Simulation summary

At the optB86b-vdW level, HgF2·2H2O in C2/m, No. 12 shows a formation energy of -1.18 eV per atom. According to r²SCAN, Pd5TlAs in P4/mmm, No. 123 has a formation energy of -0.38 eV per atom. According to r²SCAN, La6BiO6(SeO3)2(OH)Se2 in P1, No. 1 has a formation energy of -2.56 eV per atom. At the r²SCAN level, Nb2CN in P4/mmm, No. 123 shows a formation energy of -0.88 eV per atom. At the r²SCAN+rVV10 level, KAuPo in I41md shows a formation energy of -0.54 eV per atom. According to GGA-PBE, LaIrGe in P-6m2, No. 187 has a formation energy of -0.78 eV per atom. At the r²SCAN+rVV10 level, RbCuSe in Cmcm, No. 63 shows a formation energy of -0.72 eV per atom. At the r²SCAN+rVV10 level, ErOI in P4/nmm, No. 129 shows a formation energy of -3.09 eV per atom. According to GGA-PBEsol, Sc3OsC4 in Immm has a formation energy of -0.51 eV per atom. According to r²SCAN, NaRe2O6 in Fm-3m, No. 225 has a formation energy of -1.84 eV per atom. At the rev-vdW-DF2 level, AuBrCl2 in C2/c, No. 15 shows a formation energy of -0.29 eV per atom. At the r²SCAN level, Li2Ge4O9 in Pca2_1, No. 29 shows a formation energy of -1.93 eV per atom. According to r²SCAN, Ni3In2Ga in P6/mmm, No. 191 has a formation energy of -0.24 eV per atom. At the r²SCAN+rVV10 level, Pd3P2S8 in P-3m1 shows a formation energy of -0.38 eV per atom. According to r²SCAN+rVV10, LiBaAgSe2 in P3m1, No. 156 has a formation energy of -1.40 eV per atom. According to r²SCAN, KBa2LuSi2O8 in C2/c has a formation energy of -3.23 eV per atom. According to r²SCAN, Cu2ZnZrTe4 in P-42m, No. 111 has a formation energy of -0.55 eV per atom. According to r²SCAN+rVV10, B1 caesium chloride has a formation energy of -2.30 eV per atom. Experimentally, CsCl (CsCl type, Pm-3m) has a formation enthalpy of -433 kJ/mol (298 K). At the r²SCAN+rVV10 level, KNa2BAs2 in I4/mmm, No. 139 shows a formation energy of -0.40 eV per atom. According to r²SCAN, Zr2SnN in P6_3/mmc, No. 194 has a formation energy of -1.22 eV per atom. At the r²SCAN level, BaPbSn4 in P6/mmm shows a formation energy of -0.31 eV per atom. At the r²SCAN+rVV10 level, Li2ZnSe2 in P2/m, No. 10 shows a formation energy of -1.15 eV per atom. According to HSE, K3Cl2F5 in P-3m1, No. 164 has a formation energy of -1.90 eV per atom. At the optB86b-vdW level, TaSiAs in P4/nmm shows a formation energy of -0.53 eV per atom.